DFT results

With PET-OMAD-S (machine-learned potential), we obtain for ordered Zr0.5Ti0.5N (P4/mmm, #123) a total energy with respect to the P2/m structure of 24.55 meV per atom.

Calculations on ordered Ga0.5Al0.5N (I41/amd, #141) with LDA (remark: doubtful: it includes the strain energy of another functional's geometry) yield a total energy with respect to the P2/m structure of 2.99 meV per atom.

With RPBE, we obtain for TaW (Cmmm) (remark: doubtful: it includes the strain energy of another functional's geometry) a total energy with respect to the P2/m structure of -9.75 meV per atom.